α-AlCuBr₄
functional: PBEsol+D3(BJ)
remark: doubtful: it includes the strain energy of another functional's geometry
ΔE_f: -0.99 eV/atom

Nb₂PtS₄Se₂ in C2/m, two-dimensional structure, 1L
functional: r2SCAN+SOC
remark: doubtful: it includes the strain energy of another functional's geometry
ΔE_f: -0.92 eV/atom

intermetallic CoNi₅ in P4/mmm
functional: HSE06 hybrid DFT
remark: doubtful: it includes the strain energy of another functional's geometry
ΔE_f: -0.04 eV/atom

Ba2Sr2Se3Te in I4/mmm
functional: r2SCAN meta-GGA
ΔE_f: -2.25 eV/atom

intermetallic MnFe₂Ni₉ in Cmmm
functional: DFT-LDA
remark: doubtful: it includes the strain energy of another functional's geometry
ΔE_f: -0.03 eV/atom

reidite (ZrSiO₄) in I4₁/a
functional: DFT (PBEsol)
ΔE_f: -3.21 eV/atom
expt.: ZrSiO4 (zircon, I41/amd): formation enthalpy -2023.8 kJ/mol, or -3.4959 eV/atom (298 K)

Sc₅AsSe₅ in C2/m
functional: N12
remark: doubtful: it includes the strain energy of another functional's geometry
ΔE_f: -1.51 eV/atom

SnGe₃C₂ in P3m1
functional: r2SCAN meta-GGA
ΔE_f: 0.63 eV/atom

GaAlS3 in R3c
functional: WC
remark: doubtful: it includes the strain energy of another functional's geometry
ΔE_f: -0.85 eV/atom

ruthenium rhodium telluride RuRhTe₄ in P2₁/c
functional: DFT-LDA
remark: doubtful: it includes the strain energy of another functional's geometry
ΔE_f: -0.40 eV/atom

intermetallic SrCaAg₄Al₄ in Imma
functional: BEEF-vdW
remark: doubtful: it includes the strain energy of another functional's geometry
ΔE_f: -0.19 eV/atom

intermetallic Mn₂Fe₅Co in P-6m2
functional: DFT (PBEsol)
ΔE_f: -0.03 eV/atom

lithium aluminum sulfide LiAlS₂ in I-42d
functional: HSE06 hybrid DFT
ΔE_f: -1.41 eV/atom

Rb₂TeAt₆ in I4/m
functional: r2SCAN+SOC
remark: doubtful: it includes the strain energy of another functional's geometry
ΔE_f: -0.68 eV/atom

Bi2Sb2S3Te3 in Pm
functional: r2SCAN+D3(BJ)
ΔE_f: -0.26 eV/atom

platinum selenide PtSe₂ in R-3m
functional: PET-OMAD-S (machine-learned potential)
remark: doubtful: it includes the strain energy of another functional's geometry
ΔE_f: -0.39 eV/atom

zirconium tin selenide Zr₂Sn₃Se₁₀ in C2/m
functional: r2SCAN+D3(BJ)
ΔE_f: -0.88 eV/atom

intermetallic HfZrAuAg in P4mm
functional: DFT (PBEsol)
ΔE_f: -0.37 eV/atom

VB in Pnma
functional: optB88-vdW
remark: doubtful: it includes the strain energy of another functional's geometry
ΔE_f: -0.81 eV/atom
expt.: VB (Cmcm): formation enthalpy -138.49 kJ/mol, or -0.71768 eV/atom (298 K)

Mo₂TaHfZr₄C₈ in C2/m
functional: DFT (PBEsol)
ΔE_f: -0.70 eV/atom

intermetallic FePtCuNi₂ in Pm
functional: DFT (PBEsol)
ΔE_f: 0.04 eV/atom

HfZrSn2S8 in C2/m
functional: optB88-vdW
remark: doubtful: it includes the strain energy of another functional's geometry
ΔE_f: -1.12 eV/atom

intermetallic Zr₂TiZn₃ in P4/mmm
functional: r2SCAN meta-GGA
ΔE_f: -0.29 eV/atom

Ba2Ca2Ag4TeS3F4 in I4mm
functional: DFT (PBEsol)
ΔE_f: -1.98 eV/atom

tin zinc oxide Sn₃ZnO₄ in Amm2, two-dimensional structure, 1L
functional: rVV10
ΔE_f: -1.25 eV/atom

Cu5Al in P-62m
functional: HSE06 hybrid DFT
remark: doubtful: it includes the strain energy of another functional's geometry
ΔE_f: -0.13 eV/atom

intermetallic Ag₂Sn in I4/mmm
functional: DFT (PBEsol)
ΔE_f: -0.01 eV/atom

intermetallic Ti₃Re₈Al in P3m1
functional: DFT (PBEsol)
ΔE_f: -0.12 eV/atom

Mg2HgZnSeS3 in Cm
functional: HSE06 hybrid DFT
ΔE_f: -1.04 eV/atom

Sb₃AsS₆ in Pmc2₁
functional: SevenNet-l3i5+D3(BJ) (machine-learned potential)
ΔE_f: -0.34 eV/atom

intermetallic SrCuBi in R3m
functional: SOGGA
remark: doubtful: it includes the strain energy of another functional's geometry
ΔE_f: -0.43 eV/atom

intermetallic Y₄RuCu₂Zn in R-3m
functional: DFT (PBEsol)
ΔE_f: -0.29 eV/atom